DFT results

formula; case; method; remark; result
elementary step MoO₂Br₂* → MoO₂Br* + Br* on H-covered Mo(110) with 10.7 preadsorbed H atoms per nm²; 1.12 nm² cell; optB88-vdW//rev-vdW-DF2; "the same calculation in rev-vdW-DF2 missed its lab check on clean surfaces' barriers; the layer rearranges into a higher form than its reference, and a lower one may exist"; "apparent activation energy relative to the gas-phase reactant -4.12 eV; ΔΔE_TS (covered − clean, each vs. gas phase) 1.00 eV"
the reaction Ru(PF3)5* → Ru(PF3)4* + PF3* on Ru(0001) precovered with 3.8 N per nm²; 1.59 nm² cell; RPBE//rev-vdW-DF2; "the barrier may be too high, as the path starts above the reactants' lowest state; further bonds break past the saddle"; apparent activation energy relative to the gas-phase reactant 3.09 eV